Computed values

LDA gives a Ni_Ru center (site 4 of 6) in MoRu5 [P-6m2, no. 187] (with 10% nickel) a D(E) averaged from about 0.4 eV below to about 0.4 eV above EF of 0.923 states/eV per atom. r²SCAN gives Pd substituting for Cu in chalcopyrite CuBSe2 [I-42d] (6.25% Pd) an a-axis lattice constant of 5.311 Å, a lattice constant c of 9.625 Å, a mean dopant-site bond length (CN = 4) of 2.460 Å and an atomic volume change ΔΩ/Ω0 of 0.439 %.